## Zr2CuPdAl2 in C2/m
DFT (PBEsol) results
volume per atom: 16 Å^3/atom